Compound, Space group, Theory, Incompressibility [GPa]
Sr2CdPbTe4, No. 10, PBEsol, 41